Calculated properties

| Compound | Space group | System | Theory | Remark | Result |
|---|---|---|---|---|---|
| amorphous Ga-Zn oxide (Ga:Zn = 5:1) | - | Ga atom (bonded to 5 O; to 4 O without the defect; 2.45 Å from the defect) at interstitial H (charge -1; as a hydroxyl; nearest metals Ga at 2.4 Å, Ga at 2.5 Å, Ga at 2.5 Å, Ga at 2.7 Å and Ga at 2.9 Å) | r2SCAN | such values missed their lab check; a learned potential made the glass; metals trap two of the electrons; includes a lasting rearrangement of the glass | quadrupole interaction constant C_Q of the ⁷¹Ga nucleus 13.4 MHz; ηQ 0.68 |
| reaction AlH(CH3)2* → AlH(CH3)* + CH3* on Al-terminated RuAl(100) precovered with 1.9 chd per nm² | - | 1.61 nm² cell, chd: 1,3-cyclohexadiene | harmonic transition-state theory on r2SCAN+rVV10//rev-vdW-DF2 | the same calculation in rev-vdW-DF2 missed its lab check on clean surfaces' barriers | log10(k1/s⁻¹), forward step, T = 200 °C 0.9; log10(k1/s⁻¹), forward step, T = 300 °C 3.1; log10(k1/s⁻¹), forward step, T = 400 °C 4.6; 300 °C reverse rate constant per site at unit coverages, log10(k/s⁻¹) 7.7; log₁₀ of the reaction probability per gas-surface collision at 300 °C, without blocking by the layer 0.0 |
| otherwise clean Si(001)-2×1 | - | reaction CH3* + H* → CH4(g) (recombinative desorption) at facing atoms of two dimer rows (Si-CH3 and Ge-H), 2.36 nm² cell | rev-vdW-DF2//r2SCAN+rVV10 | not checked against measurements; a bare dimer is flat rather than buckled in some state | reaction energy ΔE with the products at infinite separation 0.78 eV |
| reaction Hf(CH3)2Cp2* + H* → Hf(CH3)Cp2* + CH4* on Hf/N-terminated HfN(100) | - | - | rev-vdW-DF2 | further bonds break past the saddle | TS Hf···C distance (bond cleavage) 3.40 angstrom; C-H separation at the saddle point for the nascent bond 1.73 angstrom; ν_imag of the transition state (magnitude, slab frozen) 1014 1/cm; q_Bader(ads) at the TS -0.98 e; ΔZPE‡ (forward) -0.12 eV |
| a-In2O3 | - | O atom (bonded to 4 In at 2.09 to 2.27 Å), defect-free, quenched sample 5 | r2SCAN | such values missed their lab check; a learned potential made the glass | ¹⁷O C_Q 2.98 MHz; ηQ 0.74 |
| the reaction Al(CH3CH(CH2)CH3)2(hfac)* → Al(CH3CH(CH2)CH3)2* + hfac* on Al/Cu-terminated η2-CuAl(001) (axes b < c < a) | - | hfac: hexafluoroacetylacetonate | harmonic transition-state theory on r2SCAN+rVV10//rev-vdW-DF2 | the same calculation in rev-vdW-DF2 missed its lab check on barriers; only an estimate, as no saddle converged | log10(k1/s⁻¹), forward step, T = 200 °C 0.3; log10(k1/s⁻¹), forward step, T = 300 °C 2.6; log10(k1/s⁻¹), forward step, T = 400 °C 4.3; 300 °C reverse rate constant per site at unit coverages, log10(k/s⁻¹) 8.9; log10 of the probability of reaction per surface impingement from the gas at 300 °C 0.0 |
| ZrSiO4 | I41/amd | interstitial Al, with the pure elements as reservoirs | r2SCAN with HSE06 band edges | a lower state may be missing; an unsure finite-size correction; not checked against measurements | defect formation energy at mid-gap -0.15 eV; equilibrium charge state for a mid-gap Fermi level 3 e |
| an O vacancy near the interface of SiO2 on Ge(001) | - | 0.5 Å into the amorphous SiO2 from interface 1, total charge 0, reaction: Si-Ge + H2O → Si-OH + H-Ge | RPBE | one path at one site in one model; may include a change elsewhere in the stack; more than one step, with one saddle converged; not checked against measurements | activation barrier in the forward direction 1.45 eV; ETS − EFS 1.14 eV |
| Mn-doped Σ3 (112)[1-10] symmetric tilt grain boundary of fcc Cu | - | substituting for Cu, 6.39 solute atoms per nm² | PBEsol | - | magnetic moment of the Mn solute 3.32 Bohr magnetons |
| second transition state in the aqueous cleavage of the Si-Si bond of SiH2(OH)-SiH3 (a cluster model of silicon) by HF2⁻ with NH4⁺ | - | 3 further explicit waters, etchant at 1 mol/L, its parts already together, associative path; at this point: Si-F forms | B3LYP-D4/C-PCM | - | length of the Si–Si bond to the leaving group 2.393 angstrom; imaginary frequency magnitude 157 1/cm; bond-forming Si–F distance 2.165 angstrom; angle between the forming bond and the leaving-group bond 171 degrees |
| transition state of the gas-phase ligand exchange Ta(N(CH3)2)5 + BH3 → TaH(N(CH3)2)4 + BH2N(CH3)2 | - | singlet path, step 2 of 2 | ωB97X-D3(BJ) | - | Ta-N internuclear distance for the bond broken in going from reactants to products 3.40 angstrom; tantalum-nitrogen bond order from Mayer analysis for the bond that the reaction breaks 0.03; B-H internuclear distance for the bond broken in going from reactants to products 1.83 angstrom; boron-hydrogen bond order from Mayer analysis for the bond that the reaction breaks 0.20; Ta–H separation for the bond created by the reaction 1.80 angstrom; MBO(Ta–H) for the bond formed during the reaction 0.78 |
| alpha-quartz silicon dioxide | P3221 | pair made of N substituting for O and Zr substituting for Si, charge +2, spin 1/2, about C1 symmetry | HSE06 | - | N↑ − N↓ summed over all N atoms 0.61 electrons; N↑ − N↓ summed over all O atoms 0.37 electrons; N↑ − N↓ summed over all Si atoms 0.01 electrons; N↑ − N↓ summed over all Zr atoms 0.01 electrons |